With M11-L, we obtain for K2Sr2AsPO8 [Amm2, #38] an electron effective mass of 0.56 mₑ. Calculations on CsK2InCl4 [P2/m] with r2SCAN yield an electron effective mass of 0.74 mₑ. With SCAN, we obtain for Na2FrAsS4 [I-42m, #121] an electron effective mass of 0.88 mₑ. With HSE06, we obtain for HgAuCuSiSe4 [I-4, #82] an electron effective mass of 0.07 mₑ. With r2SCAN, we obtain for LuAcNa2Te4 [P2/m, #10] (remark: doubtful) an electron effective mass of 0.45 mₑ. With r²SCAN+D4, we obtain for CaSrS2O8 [R-3, #148] an electron effective mass of 0.48 mₑ. Calculations on RuNbAs [F-43m, #216] with LDA (remark: doubtful: the gap is so narrow that the bands may be inverted) yield an electron effective mass of 0.27 mₑ. Calculations on YK3I6 [R-3, #148] with LAK (remark: doubtful) yield an electron effective mass of 2.47 mₑ.